Simulation summary

Q: What does r²SCAN give for hexagonal La3PdPt2Pb3 (space group P-62m)?
A: The absorption of a small sphere in water (400 to 700 nm) is 15 μm²/μm³ and the absorption of a small sphere in water (700 to 1350 nm) is 4.0 μm²/μm³.